a MnPdLaGe2(100) slab [I-4m2] (4.2 Å thick film) was studied in HISS (remark: doubtful: it includes the strain energy of another functional's geometry), where its surface energy equals 1.4 J/m2.

Within HSE06, Pd3K3Rb3SiC5 [P31m] (middle impurity pair) is found to have a calculated widest gap near the Fermi level of 1.216 eV and a calculated gap between filled and empty levels of 1.216 eV.